Simulation summary

Within r²SCAN+rVV10 shifted to the HSE06 gap, In2PoS4 [I4/m] is found to have a calculated absorption edge offset above Eg of 0.45 eV, a photon energy hν at the 10 per micron onset of direct absorption of 3.16 eV, a direct contribution to the absorption coefficient at 589 nm of 0.00 per μm and an ideal PCE at 0.5 μm absorber thickness (direct transitions only) of 7.7 %.